Computed values

When CaLa3Rh4Sn8 (space group No. 8) is calculated with DFT-HSE06, the DOS within ~0.4 eV of EF is 0.323 states/eV per atom and the energy of mixing ΔE_mix (reference states: CaRhSn2 and LaRhSn2, both in space group Cmcm) is -0.348 meV per atom.

When the (010) CdSnGe2O6 surface (space group No. 15) (thickness t = 10.0 Å) is calculated with HSE12s (remark: doubtful: it includes the strain energy of another functional's geometry), the surface energy per unit area is 0.43 J/m^2.

When the (001) FePd5Cu6 surface (space group No. 71) (thickness t = 11.5 Å) is calculated with WC, the work function Φ is 4.83 eV.

We ran LAK on a two-dimensional crystal of ordered Mg0.5Zn0.5Sn3O4 (remark: doubtful) and found that its conduction band minimum below the vacuum level is 2.22 eV.

When Ca4SnO5 (space group No. 79) is calculated with DFT-PBEsol, the cell parameter a is 7.569 Å, the length of lattice vector c is 4.949 Å, the D_calc is 4.205 g/cc, the mean distance to the closest neighbouring atom is 2.259 Å and the avg. distance from Sn to its 6 NNs is 2.488 Å.

When ZrNiCu4 (space group No. 216) is calculated with DFT (LDA) (remark: doubtful: it includes the strain energy of another functional's geometry), the formation enthalpy is -0.16 eV/atom.

When HgGa2S2Se2 (space group No. 1) is calculated with DD-r2SCANH, the calculated largest Eg near the Fermi energy is 2.467 eV and the calculated electronic gap between occupied and empty levels is 2.467 eV.

When a two-dimensional crystal of TaWS3Te (space group No. 8) (1-layer-thick film) is calculated with HSE06+D3(BJ), the calculated Eg is 0.00 eV.

When ordered MgTe0.5S0.5 (space group No. 8) is calculated with PET-OMAD-S (machine-learned potential), the bulk modulus K is 42 GPa.

When Ru3Te8 (space group R-3) is calculated with r2SCAN+rVV10, the calculated electronic gap between occupied and empty levels is 0.000 eV.

When V_{In}^0 (site 1 of 2) in ordered In0.75Al0.25As (space group No. 121) (relative to the pure elements, supercell of 40 atoms) is calculated with vdW-DF3-opt2 (remark: doubtful: it includes the strain energy of another functional's geometry), the formation energy E_f is 3.11 eV.

When the (010) surface of BaN6 (space group P21/m) (10.8 Å film) is calculated with HISS, the calculated direct gap Eg,dir is 5.496 eV.

When the (010) K2Cd3SnP4 surface (space group No. 8) (thickness t = 4.3 Å) is calculated with optB88-vdW, the calculated Eg is 0.88 eV.

We ran DFT-HSE06 on CaGa2Al2 (space group No. 129) and found that its DOS within ~0.2 eV of EF is 0.165 states/eV per atom.

We ran DFT-PBEsol on TaWMo2C4 (space group No. 156) and found that its cell volume per atom is 10.5 Å3/atom.

When Ga_{Zn}^0 (8-fold site) in Ca2Zn3InGa4 (space group No. 115) (30-site supercell) is calculated with DFT-r2SCAN, the average outward displacement of the defect's nearest neighbors is 0.021 Å and the greatest distance moved by any host atom is 0.041 Å.

When GdCd3 (space group No. 194) is calculated with PBEsol+SOC, the calculated Eg is 0.00 eV.

We ran DFT (LDA) on a (100) film of LaIr2Al2 (about 8 Å thick (on the ordered crystal's own axes), with Cd for the outermost Al) and found that its work function Φ is 4.30 eV.

When Mg3Y4Ga (space group No. 123) is calculated with optB86b-vdW, the DOS within ~0.4 eV of EF is 0.932 states/eV per atom.

When Ru substituting for In in InSiTe3 (space group P-31m) (1 in 6) is calculated with DFT-PBEsol, the calculated largest Eg near the Fermi energy is 0.301 eV and the calculated electronic gap between occupied and empty levels is 0.000 eV.

We ran DFT-r2SCAN on the (001) BiRhO3 surface (space group No. 62) (thickness t = 10.6 Å) and found that its mean distance to the closest neighbouring atom is 2.054 Å, its film thickness t from the outermost nuclear positions is 9.550 Å and its min. internuclear distance is 1.986 Å.

We ran SevenNet-l3i5+D3(BJ) (machine-learned potential) on Rb2ReI6 (space group No. 225) (remark: not the ground state) and found that its cell volume per atom is 38.6 Å3/atom.

We ran PBEsol+SOC on a (001)-oriented film of ZrTiSi (~7 Å thick, indexed on the ordered crystal's axes, outermost Zr replaced by V) and found that its work function Φ is 4.37 eV.

We ran HSE03 on Si_{C} in Sr2IrAuC (space group No. 123) (site fraction 1/6) and found that its DOS within ~0.4 eV of EF is 0.306 states/eV per atom.